{"compound": "HgIn4As4Se", "space_group": "R3m, rhombohedral", "method": "hybrid DFT (HSE06)", "formation energy [eV atom⁻¹]": -0.36}
{"compound": "Cr2CoGaO6", "space_group": "R3", "method": "DFT (r2SCAN)", "remark": "doubtful: the cell isn't fully relaxed", "formation energy [eV atom⁻¹]": -1.95}
{"compound": "CuAgCl8", "space_group": "C2", "method": "rev-vdW-DF2", "formation energy [eV atom⁻¹]": -0.35}
{"compound": "NaLiCO3", "space_group": "P63/mmc", "method": "SevenNet-l3i5+D3(BJ) (machine-learned potential)", "formation energy [eV atom⁻¹]": -1.72}